Computed values

compound & case & functional & remark & result \\
\hline
an O vacancy with added N near the interface of amorphous SiO2 on amorphous InGaZnO4 & 2.2 Å into the amorphous InGaZnO4 from interface 1 & HSE06 hybrid DFT & one site in one model; a nearby site is lower; a lower state of another sort isn't counted; includes a wider rearrangement of the stack; an unsure charge correction; this method missed its lab check & (+4/+2) charge transition level above the VBM of amorphous InGaZnO$_4$ 1.59 eV \\
O vacancy next to 2 substitutional N on 2 neighboring O sites, near the interface of amorphous Al$_2$O$_3$ on amorphous InGaZnO$_4$ & in the amorphous Al$_2$O$_3$, 0.4 Å away from interface 2 & r2SCAN meta-GGA & one site in one model; one charge is only metastable; the defect moves or rebonds away from this site; includes a wider rearrangement of the stack; an unsure charge correction; the same calculation in HSE06 missed its lab check & (+2/+1) charge transition level above the VBM of amorphous InGaZnO$_4$ 1.79 eV; (+2/0) charge transition level above the VBM of amorphous InGaZnO$_4$ 1.83 eV \\